Simulation summary

orthorhombic HgZn3S2Se2 (space group Amm2, No. 38) was studied in WC, where its electron effective mass equals 0.08 m_e.
orthorhombic HgBe3S2Se2 (space group Pmm2, No. 25) ((010) in-plane biaxial strain of +1%) was studied in r2SCAN+SOC, where its electron effective mass equals 0.29 m_e.
trigonal W2S3Se (space group P3m1, No. 156) (+3% [11-20] uniaxial strain) was studied in PBE+D3(BJ), where its electron effective mass equals 0.43 m_e.
Within PBEsol, a two-dimensional structure of GaS (biaxial in-plane strain ε = +4.5%) is found to have an electron effective mass of 0.19 m_e.
w-BN ((0001) in-plane biaxial strain of +0.75%) was studied in LDA, where its electron effective mass equals 0.42 m_e.
Within BLYP, cubic Mg3CdO4 (space group Pm-3m, No. 221) ((001) in-plane biaxial strain of +2%) is found to have an electron effective mass of 0.23 m_e.
Within PBEsol, monoclinic MgHgZnTe3 (space group Cm, No. 8) (keeping the CdHgZnTe3 lattice) is found to have an electron effective mass of 0.07 m_e.
Within SCAN, 4H-SiC ((0001) in-plane biaxial strain of +1%) is found to have an electron effective mass of 0.34 m_e. Measurements on unstrained SiC (4H, P63mc) find an electron mass of 0.4 m_e (per valley with 3 valleys, used for Richardson constant on (0001)).
Within r²SCAN, monoclinic TaNbV2O10 (space group Pm, No. 6) (remark: doubtful) is found to have an electron effective mass of 1.61 m_e.
Within PBE, orthorhombic MgZnO2 (space group Pmmn, No. 59) (+2.4% [001] uniaxial strain) is found to have an electron effective mass of 0.25 m_e.
monoclinic Cd2Zn2Se3Te (space group Pm, No. 6) was studied in PBE+U, where its electron effective mass equals 0.09 m_e.
trigonal GaB2N2P (space group P3m1, No. 156) (at 15 GPa) was studied in LDA, where its electron effective mass equals 0.40 m_e.
Within LAK, trigonal InGaAlAs3 (space group P3m1, No. 156) is found to have an electron effective mass of 0.09 m_e.
Within PBEsol, orthorhombic Ga2AlP3 (space group Cmc2_1, No. 36) ((100) in-plane biaxial strain of +0.8%) (remark: doubtful: the k-points may have missed a band edge, or a crossing of bands) is found to have an electron effective mass of 0.34 m_e.
Within PBE, monoclinic Sc3InN4 (space group C2/m, No. 12) (-1.5% [001] uniaxial strain) is found to have an electron effective mass of 0.42 m_e.
A two-dimensional structure of Al4TeSe2S was studied in r²SCAN, where its electron effective mass equals 0.45 m_e.
Within PBEsol, monoclinic MgHg3S4 (space group Pm, No. 6) (remark: doubtful: the gap is so narrow that the bands may be inverted) is found to have an electron effective mass of 0.04 m_e.
tetragonal KMgSb (space group P4/nmm, No. 129) ((110) in-plane biaxial strain of -3%) was studied in LDA, where its electron effective mass equals 0.27 m_e.
LaAlZrO5 (space group Amm2) (at 6 GPa) was studied in LDA, where its electron effective mass equals 0.60 m_e.
Within PBE, trigonal Na2SeO (space group P31m, No. 157) is found to have an electron effective mass of 0.41 m_e.
Within PBE, monoclinic GaAl3B2As6 (space group Cm, No. 8) ((001) in-plane biaxial strain of -1%) is found to have an electron effective mass of 0.22 m_e.
Within PBEsol, CuGaO2 (space group R-3m) (on the lattice of CuAlO2) is found to have an electron effective mass of 0.51 m_e.
Within PW91, monoclinic KCuH2O2 (space group C2, No. 5) (at 10 GPa) is found to have an electron effective mass of 0.70 m_e.
Within PBEsol, orthorhombic SnWO5 (space group Pmn2_1, No. 31) (-2.4% [001] uniaxial strain) is found to have an electron effective mass of 0.69 m_e.
Within GLLB-SC, trigonal Zn6SSe3Te2 (space group P3m1, No. 156) is found to have an electron effective mass of 0.11 m_e.
matlockite (PbFCl) (space group P4/nmm) (at 4 GPa) was studied in revPBE, where its electron effective mass equals 0.40 m_e.
Within PW91, β-Ge3N4 (space group P63/m) (+3% biaxial strain in the (0001) plane, other dimensions held) is found to have an electron effective mass of 0.20 m_e.
Within PBEsol, rhombohedral Hg2Mg3S2Se3 (space group R3m, No. 160) (remark: doubtful: the gap is so narrow that the bands may be inverted) is found to have an electron effective mass of 0.06 m_e.
alpha-B (space group R-3m, No. 166) (sheared by +3.6% between the [1-100] and [0001] axes) was studied in PBE, where its electron effective mass equals 0.68 m_e. When unstrained B (β-rhombohedral, R-3m) is measured, the electron mass is 4.5 m_e.
Within rSCAN, ZrO2 (space group P42/nmc) (at 8 GPa) is found to have an electron effective mass of 0.79 m_e.
orthorhombic Zn7S6Se (space group Imm2, No. 44) ((001) biaxial strain, ε∥ = -1.5%, ε⊥ = 0) was studied in LDA, where its electron effective mass equals 0.17 m_e.
rhombohedral Hf2Zr3O10 (space group R-3m, No. 166) (at 2 GPa) was studied in mBJ, where its electron effective mass equals 1.32 m_e.